DFT results

We ran PBEsol on Na1 Rb1 S3 (space group Cmc21) and found that its conduction-band effective mass is 0.56 m0.
We ran r2SCAN+rVV10 on a lead substitutional on copper in Cl1 Cu1 F1 H1 (space group R3m) (at a (0001) biaxial strain of -1% (ordered structure's axes), site fraction 1/8) (remark: doubtful) and found that its net spin magnetic moment per cell is 1 μ_B.
When an arsenic substitutional on silicon (site 2 of 2) in Si4 Ta1 Ti3 (space group Pmmm) (12.5% As doping) is calculated with PBE, the cell parameter a is 3.597 Å, the lattice parameter b is 4.550 Å, the unit-cell edge length c is 7.484 Å, the avg. dopant–NN distance (12 neighbors) is 2.830 Å and the lattice volume change on a per-atom basis is 1.984 %.
We ran r2SCAN on Si substituting for Sb (site 1 of 2) in GaAl4As3Sb2 (space group Cm) (1 in 6) and found that its ΔE_sub is 0.99 eV.
When Co3 Ge1 Si2 Ti3 (space group P31m) is calculated with rSCAN, the D(E) averaged from about 0.4 eV below to about 0.4 eV above EF is 0.655 states/eV per atom.
When a mercury substitutional on zinc in Al5 Zn2 (space group C2/m) (1 out of 10) is calculated with LDA, the D(E) averaged from about 0.4 eV below to about 0.4 eV above EF is 0.354 states/eV per atom.
When theta-alumina is calculated with LDA (remark: doubtful: it includes the strain energy of another functional's geometry), the E_form is -3.38 eV per atom. In the lab, Al2O3 (corundum, R-3c) shows a formation enthalpy of -1675.7 kJ/mol, or -3.4735 eV/atom (single crystal, 298.15 K, combustion calorimetry).
When the (100) surface plane of Co1 Fe1 Mn1 (space group Fmm2) (4.1 Å slab) is calculated with PBEsol (remark: doubtful), the D(E) averaged from about 0.2 eV below to about 0.2 eV above EF is 1.387 states/eV per atom, the spin polarization near the Fermi level is -35.54 % and the largest local magnetic moment (spin contribution) is 3.489 μ_B.
We ran PBEsol on the (11-20) surface of In3GaN3As (space group P3m1) (3.6 Å film) and found that its conduction band minimum below the vacuum level is 4.02 eV.
When a sheet of BiSbSeTe2 (space group R3m) (2 layers) is calculated with PBE+D3 (remark: doubtful), the conduction band minimum below the vacuum level is 4.58 eV.
When a neutral fluorine interstitial in ordered Ge0.75Si0.25O2 (space group P2) (24-site supercell) is calculated with SCAN, the net spin magnetic moment per cell is 1 μ_B and the largest local magnetic moment (spin contribution) is 0.430 μ_B.
When a neutral tin monovacancy (site 3 of 3) in Mg1 O4 Sn3 (space group P21/m) (32 atoms per supercell, pure elements as reference) is calculated with r2SCAN (remark: doubtful: it includes the strain energy of another functional's geometry), the formation enthalpy is 1.68 eV.